Computed values

Within r²SCAN, V_{Mg}^0 (site 3 of 3) in SrCa2Mg9 [R-3m] (48-atom cell) is found to have a mean outward shift of the defect site's first shell of neighbours of -0.030 Å and a largest shift of a host atom of 0.102 Å.
Zn_{Al}^0 in Ag4Zn2Al [Cmmm] (28-atom cell) was studied in PBEsol, where its mean outward shift of the defect site's first shell of neighbours equals -0.002 Å and its largest shift of a host atom equals 0.057 Å.
Within r²SCAN, V_{Hf}^0 (next to 4 C and 2 N) in HfZrCN [P4mm] (48-atom cell) is found to have a mean outward shift of the defect site's first shell of neighbours of 0.087 Å and a largest shift of a host atom of 0.126 Å.
V_{Ti}^0 (15-fold site) in Ti7Al6 [R-3m] (52-atom cell) was studied in r²SCAN, where its mean outward shift of the defect site's first shell of neighbours equals 0.020 Å and its largest shift of a host atom equals 0.084 Å.
Within r²SCAN, V_{N}^0 (site 3 of 3) in Zr4N3 [R3m] (28-atom cell) is found to have a mean outward shift of the defect site's first shell of neighbours of 0.035 Å and a largest shift of a host atom of 0.073 Å.
Within r²SCAN, V_{La}^0 in LuLaO2 [R-3m] (28-atom cell) is found to have a mean outward shift of the defect site's first shell of neighbours of 0.044 Å and a largest shift of a host atom of 0.060 Å.
Within PBEsol, V_{Al}^0 in AlGa [R-3m] (under -1.5% of biaxial strain in the (0001) plane ({111} on the underlying cubic axes), 32-atom cell) is found to have a mean outward shift of the defect site's first shell of neighbours of -0.065 Å and a largest shift of a host atom of 0.112 Å.
V_{O}^0 in scandium oxyfluoride [Fddd] (48-atom cell) was studied in HSE06, where its mean outward shift of the defect site's first shell of neighbours equals -0.001 Å and its largest shift of a host atom equals 0.139 Å.
V_{N}^0 (next to 3 Mo and 3 Ti) in HfTi2MoN4 [P-3m1] (32-atom cell) was studied in r²SCAN, where its mean outward shift of the defect site's first shell of neighbours equals 0.059 Å and its largest shift of a host atom equals 0.088 Å.
Within r²SCAN, Hf_{Al}^0 (site 1 of 2) in Hf2Zr2Al3 [Cmmm] (28-atom cell) is found to have a mean outward shift of the defect site's first shell of neighbours of 0.034 Å and a largest shift of a host atom of 0.050 Å.
Co_{Rh}^0 (next to 6 La and 1 Pt) in La6Rh2CoPt [R3] (30-atom cell) was studied in r²SCAN, where its mean outward shift of the defect site's first shell of neighbours equals -0.056 Å and its largest shift of a host atom equals 0.073 Å.
Within r²SCAN, V_{N}^0 (next to 2 Al and 4 Sc) in Sc4AlN5 [I4/m] (30-atom cell) is found to have a mean outward shift of the defect site's first shell of neighbours of 0.080 Å and a largest shift of a host atom of 0.152 Å.